DFT results

r2SCAN meta-GGA predicts that cubic Cd3PbS4 [#221] (remark: doubtful: it includes the strain energy of another functional's geometry) has a formation energy referenced to the Fm-3m phases of PbS and CdS of 58.17 meV per atom.